Computed values

Crystal	Space group	Case	Theory	V/N [Å^3/atom]
As2S2Se	R3m	+1% biaxial strain in the (0001) plane	rev-vdW-DF2	21.5
LaNiGa3	I4mm	+0.75% uniaxial strain along [001]	PBEsol	18.3
NbNi2	Immm	-	r2SCAN	12.8
Ti2WPt3	P3m1	at 6 GPa	MACE-MPA-0 (machine-learned potential)	15.4
Sr2Mo2CP2	C2/m	-	r2SCAN	20.1
C12H24As2Te2	P-1	-	rVV10	10.7
MnSn6	Cmcm	at 1 GPa	r2SCAN	25.0
SrPdNiGa5	Imm2	-	PET-OMat-S (machine-learned potential)	18.6